With HSE, we obtain for F48Fe15MnRb16 in Fmmm (remark: the magnetic order is undecided) a maximum local magnetic moment of 4.25 μ_B, a saturation magnetisation μ_0M_s of 0.01 T and an energy gain of the FM state over the most stable alternative spin configuration of -32 meV per magnetic atom.
With r²SCAN, we obtain for calcium manganite in R-3 a maximum local magnetic moment of 2.51 μ_B, a saturation magnetisation μ_0M_s of 0.00 T and an energy gain of the FM state over the most stable alternative spin configuration of -39 meV per magnetic atom. Experimentally, CaMnO3 (orthorhombic perovskite, Pnma) has an ordered moment of 2.75 μB (for Mn).
Calculations on Al2Cr2FeMn in P4mm with r²SCAN yield a maximum local magnetic moment of 3.66 μ_B, a saturation magnetisation μ_0M_s of 0.91 T and a Fermi-level spin polarization magnitude of 25 %.
With HSEsol, we obtain for Ba8Nb7NiO28 in Cm (remark: the magnetic order is undecided) a maximum local magnetic moment of 2.07 μ_B and a saturation magnetisation μ_0M_s of 0.07 T.
With r²SCAN, we obtain for Ir2Na2O7 in Imma a maximum local magnetic moment of 0.74 μ_B, a saturation magnetisation μ_0M_s of 0.01 T, a Fermi-level spin polarization magnitude of 39 % and an energy gain of the FM state over the most stable alternative spin configuration of 36 meV per magnetic atom.
With r2SCAN+U, we obtain for Hf2MoO6 in P-1 (remark: the magnetic order is undecided) a maximum local magnetic moment of 1.15 μ_B, a saturation magnetisation μ_0M_s of 0.23 T and an energy gain of the FM state over the most stable alternative spin configuration of 0.0 meV per magnetic atom.
With r²SCAN, we obtain for CoFeHo in Imma (remark: 4f moments left out) a maximum local magnetic moment of 2.66 μ_B, a saturation magnetisation μ_0M_s of 0.78 T, a Fermi-level spin polarization magnitude of 39 % and an energy gain of the FM state over the most stable alternative spin configuration of 109 meV per magnetic atom.
Calculations on Cr7FeO48Sb8Sr16 in I4/m with r2SCAN+U yield a maximum local magnetic moment of 4.01 μ_B, a saturation magnetisation μ_0M_s of 0.09 T and an energy gain of the FM state over the most stable alternative spin configuration of -3 meV per magnetic atom.
Calculations on InTi2Zn2 in Cmmm with r2SCAN+rVV10 (remark: the magnetic order is undecided) yield a maximum local magnetic moment of 0.17 μ_B, a saturation magnetisation μ_0M_s of 0.00 T, a Fermi-level spin polarization magnitude of 0.00 % and an energy gain of the FM state over the most stable alternative spin configuration of 0.0 meV per magnetic atom.
Calculations on Ni4O5Zn in C2/m with r²SCAN yield a maximum local magnetic moment of 1.59 μ_B, a saturation magnetisation μ_0M_s of 0.00 T and an energy gain of the FM state over the most stable alternative spin configuration of -124 meV per magnetic atom.
With r²SCAN, we obtain for Ga3Nd5 in I4/mcm (remark: 4f moments left out; the magnetic order is undecided) a maximum local magnetic moment of 0.11 μ_B, a saturation magnetisation μ_0M_s of 0.06 T, a Fermi-level spin polarization magnitude of 6 % and an energy gain of the FM state over the most stable alternative spin configuration of 4 meV per magnetic atom.
With GGA-PBEsol, we obtain for Zr4GaN2 in P63/mmc (remark: the magnetic order is undecided) a maximum local magnetic moment of 0.06 μ_B, a saturation magnetisation μ_0M_s of 0.04 T and a Fermi-level spin polarization magnitude of 25 %.
With r2SCAN+U, we obtain for Ge2NiO12Te2 in P-1 (remark: the magnetic order is undecided) a maximum local magnetic moment of 1.21 μ_B, a saturation magnetisation μ_0M_s of 0.00 T and an energy gain of the FM state over the most stable alternative spin configuration of 0.5 meV per magnetic atom.
Calculations on α-copper(II) orthovanadate with r2SCAN+U+rVV10 yield a maximum local magnetic moment of 0.67 μ_B, a saturation magnetisation μ_0M_s of 0.00 T and an energy gain of the FM state over the most stable alternative spin configuration of -10 meV per magnetic atom.
Calculations on ScHfN2 in P63/mmc with r2SCAN+rVV10 (remark: the magnetic order is undecided) yield a maximum local magnetic moment of 0.06 μ_B, a saturation magnetisation μ_0M_s of 0.05 T and a Fermi-level spin polarization magnitude of 21 %.
Calculations on MnS32Ti15 in R-3m with r2SCANh (remark: the magnetic order is undecided) yield a maximum local magnetic moment of 3.19 μ_B and a saturation magnetisation μ_0M_s of 0.04 T.
With r²SCAN, we obtain for AlSc in Cmcm (remark: the magnetic order is undecided) a maximum local magnetic moment of 0.23 μ_B, a saturation magnetisation μ_0M_s of 0.13 T, a Fermi-level spin polarization magnitude of 23 % and an energy gain of the FM state over the most stable alternative spin configuration of 1 meV per magnetic atom.
Calculations on Br6CeNaRb2 in Fm-3m with r2SCAN+rVV10 (remark: the magnetic order is undecided) yield a maximum local magnetic moment of 0.99 μ_B and a saturation magnetisation μ_0M_s of 0.03 T.
Calculations on Ba24O40Si7V in I-4m2 with r2SCAN0 (remark: the magnetic order is undecided) yield a maximum local magnetic moment of 0.72 μ_B and a saturation magnetisation μ_0M_s of 0.01 T.
With r²SCAN, we obtain for Ag4CaCe in Imm2 (remark: the magnetic order is undecided) a maximum local magnetic moment of 1.10 μ_B, a saturation magnetisation μ_0M_s of 0.10 T and a Fermi-level spin polarization magnitude of 22 %.
Calculations on Fe4Ni5 in I4/mmm with r²SCAN yield a maximum local magnetic moment of 3.04 μ_B, a saturation magnetisation μ_0M_s of 1.80 T, a Fermi-level spin polarization magnitude of 69 % and an energy gain of the FM state over the most stable alternative spin configuration of 73 meV per magnetic atom.
Calculations on GeNi2Zr in P63/mmc with r²SCAN (remark: the magnetic order is undecided) yield a maximum local magnetic moment of 0.12 μ_B, a saturation magnetisation μ_0M_s of 0.05 T, a Fermi-level spin polarization magnitude of 34 % and an energy gain of the FM state over the most stable alternative spin configuration of 1 meV per magnetic atom.
Calculations on Fe5Co6Ga in Immm with OFR2 yield a maximum local magnetic moment of 2.90 μ_B, a saturation magnetisation μ_0M_s of 2.07 T, a Fermi-level spin polarization magnitude of 28 % and an energy gain of the FM state over the most stable alternative spin configuration of 116 meV per magnetic atom.
With r²SCAN, we obtain for Ge63W in P-43m a maximum local magnetic moment of 1.11 μ_B, a saturation magnetisation μ_0M_s of 0.00 T and an energy gain of the FM state over the most stable alternative spin configuration of -3 meV per magnetic atom.
Calculations on CoO32Zr15 in P1 with r²SCAN yield a maximum local magnetic moment of 3.01 μ_B, a saturation magnetisation μ_0M_s of 0.00 T and an energy gain of the FM state over the most stable alternative spin configuration of -2 meV per magnetic atom.
Calculations on F5GaMn in C2/c with r²SCAN yield a maximum local magnetic moment of 4.16 μ_B, a saturation magnetisation μ_0M_s of 0.00 T and an energy gain of the FM state over the most stable alternative spin configuration of -5 meV per magnetic atom.
With r2SCAN+U, we obtain for Ca3Fe2O12SiZr2 in I41/acd a maximum local magnetic moment of 3.78 μ_B, a saturation magnetisation μ_0M_s of 0.00 T and an energy gain of the FM state over the most stable alternative spin configuration of -14 meV per magnetic atom.
Calculations on Sc2FeRh5B2 in P4/mbm with r²SCAN yield a maximum local magnetic moment of 3.47 μ_B, a saturation magnetisation μ_0M_s of 0.42 T, a Fermi-level spin polarization magnitude of 8 % and an energy gain of the FM state over the most stable alternative spin configuration of 47 meV per magnetic atom. In the lab, Sc2FeRh5B2 (P4/mbm) shows a saturation moment per atom of 0.33 μB (ordered Ti3Co5B2 type, maximum measured value).
With r2SCAN+rVV10, we obtain for As8CrGe7Te20 in P1 (remark: the magnetic order is undecided) a maximum local magnetic moment of 3.60 μ_B, a saturation magnetisation μ_0M_s of 0.05 T and an energy gain of the FM state over the most stable alternative spin configuration of 0.0 meV per magnetic atom.
With r²SCAN, we obtain for Co2Ge2Th in I4/mmm a maximum local magnetic moment of 0.99 μ_B, a saturation magnetisation μ_0M_s of 0.25 T, a Fermi-level spin polarization magnitude of 7 % and an energy gain of the FM state over the most stable alternative spin configuration of 8 meV per magnetic atom.
With r2SCAN+rVV10, we obtain for S24Ti7V in Cm (remark: the magnetic order is undecided) a maximum local magnetic moment of 1.06 μ_B, a saturation magnetisation μ_0M_s of 0.02 T and an energy gain of the FM state over the most stable alternative spin configuration of -2 meV per magnetic atom.
With r²SCAN, we obtain for FeGe3Hf3 in C2/m a maximum local magnetic moment of 2.07 μ_B, a saturation magnetisation μ_0M_s of 0.00 T, a Fermi-level spin polarization magnitude of 0.00 % and an energy gain of the FM state over the most stable alternative spin configuration of -44 meV per magnetic atom.